DFT results

## Rb2NbF7 in #15
r²SCAN shifted to the HSE06 gap results
lowest photon energy with direct absorption coefficient α_dir ≥ 1 μm⁻¹: 6.93 eV
calculated absorption edge offset above Eg: 0.08 eV
lowest photon energy with direct absorption coefficient α_dir ≥ 10 μm⁻¹: 7.69 eV
589 nm absorption coefficient due to k-conserving transitions: 0.00 per μm
maximum theoretical PV efficiency for a 0.5-micrometer-thick absorber (direct absorption only): 0.0 %

## Mn3Sb5O9I3 in #2
r²SCAN+U+rVV10 shifted to the HSE06 gap results
lowest photon energy with direct absorption coefficient α_dir ≥ 1 μm⁻¹: 3.32 eV
calculated absorption edge offset above Eg: 0.13 eV
lowest photon energy with direct absorption coefficient α_dir ≥ 10 μm⁻¹: 3.70 eV
589 nm absorption coefficient due to k-conserving transitions: 0.00 per μm
maximum theoretical PV efficiency for a 0.5-micrometer-thick absorber (direct absorption only): 2.0 %